DFT results

- amorphous InGaZnO4 of low density (5.24 g/cm³), O atom (bonded to 3 In and 1 Zn; 3.86 Å from the defect) at an O vacancy holding one H (charge +1; as H on metal; the missing O was bonded to 2 In, 1 Ga and 1 Zn; nearest metals Ga at 1.8 Å, Zn at 2.0 Å, In at 2.5 Å, In at 3.1 Å and In at 3.7 Å): r2SCAN (remark: such values missed their lab check; a learned potential made the glass) ¹⁷O quadrupole coupling C_Q (eQV_zz/h) 2.43 MHz, quadrupolar asymmetry parameter η$_{Q}$ 0.51